formula	symmetry	case	theory	remark	result	observed
La-Mg-Al compound La$_{2}$MgAl$_{7}$	P$\bar{4}$m2	(111) facet	r2SCAN+rVV10	-	work function 3.90 eV	-
SrBiO$_{2}$(NO$_{3}$)	Cm	(13$\bar{1}$) facet	DFT (r2SCAN)	-	surface energy 0.46 J/m2	-
orthorhombic GeS	Pnma	-	r2SCAN+D4	-	bulk modulus 28 GPa	bulk modulus 40.7 GPa (alpha-SnS type)
La2Pt4B	C2/m	-	DFT (r2SCAN)	-	net magnetic moment 0.00 μB/atom	-
Ca$_{2}$BeSi$_{2}$O$_{7}$	P$\bar{4}$2$_{1}$m	-	DFT (r2SCAN)	without LO-TO splitting	highest zone-center phonon frequency 1016 cm-1	-
Sm2TmSi2	#127	H interstitial defect (H_i)	DFT (r2SCAN)	4f moments left out	binding energy of one added H atom 0.69 eV; volume that one added H atom takes up -1.6 Å³; change of the cell's net moment with one H atom added -0.51 μB	-
Au-Pb compound Au$_{3}$Pb$_{2}$	Fdd2	(331) facet	r2SCAN+rVV10	-	surface energy 0.82 J/m2	-
YRh16Pt7	Cm	(20-1) surface	DFT (r2SCAN)	-	surface energy 2.18 J/m2	-